Calculated properties

According to r2SCAN+rVV10, AgMgCdAlS4 (I-4) has a shear elastic modulus of 19 GPa and a Young's modulus E of 53 GPa.
According to r²SCAN, tetragonal SrY<sub>2</sub>Ge<sub>4</sub>O<sub>12</sub> (P4/nbm) has a shear elastic modulus of 55 GPa and a Young's modulus E of 142 GPa.
According to r²SCAN, orthorhombic NaAuIn<sub>3</sub>Sn (Cmcm) has a shear elastic modulus of 17 GPa and a Young's modulus E of 46 GPa.
At the r²SCAN level, V4Mo2N7 (P63mc) shows a shear elastic modulus of 243 GPa and a Young's modulus E of 587 GPa.
At the LDA level, monoclinic Zr<sub>2</sub>ZnN (C2/m) shows a shear elastic modulus of 72 GPa and a Young's modulus E of 183 GPa.
At the r2SCAN+U level, orthorhombic Ni<sub>3</sub>Ge<sub>3</sub>V<sub>2</sub>O<sub>12</sub> (I2<sub>1</sub>2<sub>1</sub>2<sub>1</sub>) shows a shear elastic modulus of 79 GPa and a Young's modulus E of 208 GPa.
At the r²SCAN level, Y4ThN5 (R-3m) shows a shear elastic modulus of 113 GPa and a Young's modulus E of 277 GPa.
According to r²SCAN, monoclinic LiTi<sub>16</sub>Ta<sub>5</sub>C<sub>14</sub>O<sub>9</sub> (Cm) has a shear elastic modulus of 88 GPa and a Young's modulus E of 219 GPa.
According to r²SCAN, orthorhombic ordered Mg<sub>0.3</sub>Zn<sub>0.7</sub>F<sub>2</sub> (Cmmm) has a shear elastic modulus of 42 GPa and a Young's modulus E of 112 GPa.
According to r2SCAN+U, V4O9 (C2/m) has a shear elastic modulus of 35 GPa and a Young's modulus E of 92 GPa.
According to r²SCAN, cubic LaCu<sub>3</sub>Al<sub>2</sub>Ta<sub>2</sub>O<sub>12</sub> (Pn-3) has a shear elastic modulus of 112 GPa and a Young's modulus E of 288 GPa.
At the r²SCAN level, Hf3Au4Sn4 (Cm) shows a shear elastic modulus of 43 GPa and a Young's modulus E of 113 GPa.